Computed values

| crystal | case | theory | remark | result |
|---|---|---|---|---|
| Ru(cymene)(tmm) adsorbed on Ru(0001) | cymene: p-cymene, tmm: trimethylenemethane | r2SCAN+rVV10//rev-vdW-DF2 | the same calculation in rev-vdW-DF2 missed its lab check on binding energies | harmonic Gibbs free energy of adsorption at 10 Pa and 200 °C -0.93 eV; harmonic Gibbs free energy of adsorption at 10 Pa and 300 °C -0.64 eV; harmonic Gibbs free energy of adsorption at 10 Pa and 400 °C -0.35 eV |
| amorphous InGaZnO4 of low density (5.24 g/cm³) | 10 O atoms (those within 4 Å of the defect) at an O vacancy (charge 0; the missing O was bonded to 2 Ga and 1 Zn; nearest metals Ga at 1.5 Å, Ga at 1.6 Å, Zn at 1.9 Å, Zn at 3.1 Å and Ga at 3.7 Å) | r2SCAN | not checked against measurements; a learned potential made the glass | average initial-state O 1s BE shift vs. the same atoms in the defect-free cell 0.10 eV |
| BF3 adsorbed on amorphous SiO2 with 4.1 OH per nm² | coverage 0.69 per nm², intact | r2SCAN+rVV10 | one small patch, and a learned potential made the glass; the surface is metastable, as it has a lower form; at best metastable, as a reacted form is lower in r2SCAN+rVV10 | adsorption-induced deformation energy of the surface 0.51 eV; deformation energy of the adsorbate 1.20 eV; interaction energy between the deformed adsorbate and the deformed surface -2.56 eV; nonlocal vdW term of the adsorption energy -0.15 eV; adsorption ΔZPE 0.03 eV; harmonic wavenumber of the highest-frequency adsorbate mode 1292 cm⁻¹ |
| SnS-type monolayer of GeSe in its polar form | doped by two symmetric gates, carriers at 300 K, atoms held fixed | PBEsol | not checked against measurements; rough if the carriers fill a light pocket | electron chemical potential referenced to the valence band maximum (VBM) at a hole density p2D = 10×10¹³ cm⁻² -461 meV; electron chemical potential referenced to the valence band maximum (VBM) at a hole density p2D = 3×10¹³ cm⁻² -215 meV; electron chemical potential referenced to the valence band maximum (VBM) at a hole density p2D = 1×10¹³ cm⁻² -125 meV; Fermi level (CBM set to zero) when doped with 1×10¹³ electrons per square centimetre 33 meV; Fermi level (CBM set to zero) when doped with 3×10¹³ electrons per square centimetre 113 meV |
| amorphous Al2O3 with 7.2 OH per nm² | MoCl5 adsorbed on a full inhibitor layer of HCOOH (bound by HCOOH + OH* → CHO2* + H2O; 4.5 per nm²), 1.11 nm² cell | transition-state theory on HSE06-D3(BJ)//r2SCAN+rVV10 | not checked against measurements; one patch of a glass that a learned potential made; the slab has a lower form; with estimated vibrations | Arrhenius parameter Ea of molecular desorption at 400 °C 1.43 eV; log10 of the molecular desorption rate constant in s⁻¹ at 250 °C 4.7; log10 of the molecular desorption rate constant in s⁻¹ at 400 °C 7.8; log10 of the molecular desorption rate constant in s⁻¹ at 550 °C 9.7 |
| amorphous Si₄₄O₆₆ cell representing SiOₓ at x = 1.5 | reaction Si-Si + NH3 → Si-NH2 + H-Si of one molecule with one Si-Si bond, at one 2.36 Å bond picked for a low product, with the attacked Si bonded to 2 O and 2 Si, and the leaving Si to 2 O and 2 Si at angles of 97°, 115° and 117° to the bond | transition-state theory on r2SCAN+rVV10 | not checked against measurements; the glass is a bond-switching model; other bonds change too; no tunnelling or back reaction | log10 of the pre-exponential factor in s⁻¹ at 25 °C, including the zero-point contribution 14.8; log10 of the reaction rate constant k in s⁻¹ at 400 °C, starting from the molecular precursor state beside the bond -13.0; base-10 logarithm of the per-bond reaction rate in s⁻¹ under equilibrium with the gas phase (p = 1 bar, T = 400 °C) -16.0; log10 of the pre-exponential factor in s⁻¹ at 400 °C, including the zero-point contribution 13.5; log10 of the reaction rate constant k in s⁻¹ at 900 °C, starting from the molecular precursor state beside the bond -2.1; base-10 logarithm of the per-bond reaction rate in s⁻¹ under equilibrium with the gas phase (p = 1 bar, T = 900 °C) -6.9 |
| Rh(111) with 9.1 F per nm² on its terrace | etch step *RhF3 + *F → RhF4(g) (the Rh is an adatom, and takes F from the terrace), 0.99 nm² cell | rev-vdW-DF2//r2SCAN+rVV10 | not checked against measurements; its electronic state is in doubt; r2SCAN+rVV10's magnetism here may be an artefact | ΔE_rxn (to adsorbed products) -0.65 eV; reaction energy, final state the adsorbed product in its most stable form found -0.66 eV |
| a free-standing (112) film of 8 cation layers cut from tetragonal (P42/nmc) HfO2 | indexed on a 3.6 × 3.6 × 5.2 Å cell, with 1 × (O replaced by NH) on each face per 36 Å² cell | LDA on r2SCAN+rVV10 geometries | not checked against measurements | bulk energy of the parent phase with respect to monoclinic P21/c bulk 114.6 meV per cation |
| beta-Si₃N₄ | complex formed by Ti on the Si site and a missing N atom, charge 0, spin 1/2, on the N site with 3 Si at a mean 1.73 Å, about Cs symmetry, nucleus: Si with 3 N at 1.73 to 1.77 Å, 2.66 Å from the atom with the most spin | PBEsol on HSE06 geometries | - | local spin population from Voronoi analysis 0.111 electrons |
| Mo(110) surface with a 1/2 ML (2×1) oxygen overlayer in threefold sites | Si atom (in H6NSi3; bonded to 2 H and N, and to Mo of the surface) of reacted trisilylamine (split into H6NSi3 (on Mo and O) and 3 × H (on Mo)), coverage 0.89 × 10¹⁴ cm⁻² | r2SCAN ΔSCF on r2SCAN+rVV10 geometries | not checked against measurements; other products may be lower | ΔEB(Si 2p3/2) relative to Si bound to 3 H and N in gaseous SiH₃(NSi₂H₆), after adding the work function Φ of the adsorbate-free surface -2.19 eV; initial-state part of the Si 2p3/2 shift (relative to Si bonded to 3 H and N in gaseous SiH3(NSi2H6), after adding the adsorbate-free surface's work function) 0.74 eV; final-state (screening) part of the Si 2p3/2 shift (relative to Si bonded to 3 H and N in gaseous SiH3(NSi2H6), after adding the adsorbate-free surface's work function) -2.93 eV |
| cubic diamond (C) | Gd at a substitutional site, net charge -1 e | PBEsol (partly with r2SCAN force constants) + T-matrix | not checked against measurements; from a small supercell, whose images affect the defect strongly | resonance frequency for phonon scattering 3.1 THz |
| calcium- and hafnium-codoped wurtzite GaN, with 8.33% and 8.33% of cation sites occupied, respectively | (0001) layer biaxially strained by +2%, one Ga₄₀Ca₄Hf₄N₄₈ quasirandom cell, no configurational averaging | LDA | not checked against measurements | cell length a 3.300 Å; cell length c 5.104 Å |
| a-InGaZnO (In:Ga:Zn = 2:1:1) | O atom (bonded to 3 In; 2.06 Å from the defect) at interstitial H (charge +1; as a hydroxyl; nearest metals Zn at 2.5 Å, In at 2.6 Å, In at 2.7 Å, In at 2.9 Å and In at 3.2 Å) | HSE06 on r2SCAN geometries | such values missed their lab check; a learned potential made the glass | ¹⁷O quadrupolar coupling constant C_Q 4.04 MHz |
| gas-phase protolysis RuCp2 + HI → RuCpI + CpH | - | PBE0-D3(BJ)//ωB97X-D3(BJ) | the same calculation in ωB97M-V missed its lab check on transition metals' reaction enthalpies | reaction enthalpy ΔHr (298 K) 170.2 kJ mol⁻¹ |
| N on O's site in amorphous In-Zn oxide (In:Zn = 2:1) | at an O site originally bonded to Zn at 2.09 Å, In at 2.15 Å, In at 2.17 Å, In at 2.21 Å | HISS | a learned potential made the glass; not checked against measurements, and a related check on crystals missed; a single hole may be bound too weakly; one site in one model | trap depth Ec − Et (+1/0) 0.38 eV; trap depth Ec − Et (0/-1) 0.75 eV; trap level Et − Ev (+1/0) 2.31 eV; trap level Et − Ev (0/-1) 1.94 eV |
| otherwise H-saturated Si(001)(2×1) | reaction SiCl4(g) → SiCl3* + Cl* (dissociative adsorption) at the two atoms of one dimer (bare Si and bare Si), slab model with a 2.36 nm² lateral cell | RPBE//r2SCAN+rVV10 | not checked against measurements | E_ads of the unreacted molecule (negative = bound) 0.20 eV; reaction energy from separated reactants to product -1.54 eV |
| near-interface Si dangling bond with three Si back-bonds at HfSiO₄/Si(001) | 0.5 Å into the Si from interface 2, the lower (001) face of Si against HfSiO4, total charge +1, reaction: Si-H + H on an anion → bare Si + H2 | r2SCAN + harmonic transition-state theory | one path at one site in one model; the H2 is bound to the site; the reactants have a lower arrangement; only H's modes are counted, with one too many at the saddle; no tunnelling; the same calculation in HSE06 missed its lab check | forward H/D kinetic isotope effect at 125 °C 2.4; forward H/D kinetic isotope effect at 400 °C 1.5 |